InGaZnO4 in the amorphous state, Ga atom (bonded to 4 O; 3.51 Å from the defect) at an O vacancy (charge +2; the missing O was bonded to 4 Zn; nearest metals Zn at 2.3 Å, Zn at 2.4 Å, Zn at 2.4 Å, Zn at 3.3 Å and Zn at 3.4 Å) by HSE06 on r2SCAN geometries (remark: such values missed their lab check; a learned potential made the glass) => quadrupole coupling C_Q of ⁷¹Ga 11.1 MHz
intermediate in the insertion channel leading to GeH3SiCl3 in the gas-phase SiHCl3 + GeH2 reaction, off-pathway species, S = 0, with both reactant-side and product-side bonds by PBE0-D3(BJ)//ωB97X-D3(BJ) (remark: not checked against measurements) => enthalpy at 298 K relative to the separated reactants -62.7 kJ/mol